First-principles data

Au3 In1 (P63/mmc, No. 194); DFT-HSE06 (remark: doubtful: it includes the strain energy of another functional's geometry); formation energy -0.14 eV/atom
Ba4 Mg1 Te5 (R-3m, No. 166); DFT-PBEsol; formation energy -1.56 eV/atom